Calculated properties

[GGA-PBEsol] AuAgS4 (P2/c), neutral Ag-on-Au antisite, 24-atom cell, from the pure elements: formation energy E_f = 0.36 eV
[PET-OMat-S (machine-learned potential)] Pd3CaSr2Sb4 (P-4m2), neutral strontium vacancy (V_Sr), 30-atom cell, from the pure elements: formation energy E_f = 2.95 eV
[DFT-LDA] AlIn2As2Sb (P1), neutral arsenic vacancy (V_As) (site 3 of 4), 24-atom cell, from the pure elements (remark: doubtful: it includes the strain energy of another functional's geometry): formation energy E_f = 2.27 eV
[MACE-MPA-0 (machine-learned potential)] Zn2Ag2Sr3P4 (P-3m1), neutral phosphorus vacancy (V_P) (4-fold site), 33-atom cell, from the pure elements: formation energy E_f = 2.48 eV